Computed values

gaseous WOCl4(AsH3)⁻, doublet, anion of: (arsine)tetrachlorooxotungsten | ωB97X-D3(BJ) | smallest Cl-W-Cl angle: 87 degrees | largest Cl-W-Cl angle: 157 degrees | Cl-W-O angle: 102 degrees